Q: What does HSE06+rVV10 on r²SCAN+rVV10 geometries give for one Pb atom on free-standing monolayer 1H-MoS2 with a vacancy of one Mo and all its six S neighbours (remark: the same calculation in r2SCAN+rVV10 missed its lab check; the empty opening is metastable)?
A: The binding energy at the global-minimum site with respect to the free atom, positive if bound is 7.14 eV and the energy relative to an adatom on the pristine sheet at its deepest site is -6.03 eV.

Task: estimate the rev-vdW-DF2 on r²SCAN+rVV10 geometries result for single Zn atom on freestanding 1H-WS2 monolayer with two adjacent S vacancies in the top S layer (remark: the same calculation in r2SCAN+rVV10 missed its lab check).
Answer: binding energy at the global-minimum site with respect to the free atom, positive if bound 0.15 eV, transition-state energy for penetration relative to the free atom 3.69 eV, energy relative to an adatom on the pristine sheet at its deepest site 0.00 eV and energy relative to an adatom on the pristine sheet at the transition state for passing through 3.83 eV

Q: What does RPBE on rescaled r²SCAN geometries give for the Si-B pair (Si on Cu's site and interstitial B) in Cu (copper) (space group Fm-3m) (supercell of 108 sites, pair distance 4.05 Å, 1 shared host neighbour, B with 6 neighbouring Cu) (remark: not checked against measurements; the lone B has another site of nearly the same energy; may not be converged with the k-mesh)?
A: The binding energy of the complex (positive if association is favoured) is 0.035 eV.

Task: estimate the r²SCAN+rVV10 result for one Ir adatom on free-standing monolayer 1H-MoS2 with a 21.8° pentagon/heptagon tilt grain boundary (S-S bonded) (remark: this method missed its lab check).
Answer: binding energy at the global-minimum site with respect to the free atom, positive if bound 7.83 eV, most favourable site energy per Ir atom relative to bulk Ir -0.24 eV and energy relative to an adatom on the pristine sheet at its deepest site -4.63 eV